Simulation summary

GGA-PBEsol gives InPSSe3 (space group P1) a static relative permittivity of 11.

GGA-PBEsol gives InAl4P4As (space group R3m) (-1% uniaxial strain along [1-100]) a static relative permittivity of 11.

GGA-PBEsol gives CsTaOBrCl3 (space group P1) a static relative permittivity of 8.

GGA-PBEsol gives Ruddlesden-Popper dibarium stannate (+2% uniaxial strain along [110]) a static relative permittivity of 21.

GGA-PBEsol predicts that SnPbSi2O8 (space group P2/m) (remark: doubtful) has a static relative permittivity of 16.

GGA-PBEsol predicts that YGaO3 (space group R3c) has a static relative permittivity of 18.

r²SCAN predicts that K3Na3H4F2 (space group Cm) has a static relative permittivity of 15.

GGA-PBEsol gives silver copper aluminum oxide (AgCuAl2O4) (space group P-6m2) a static relative permittivity of 10.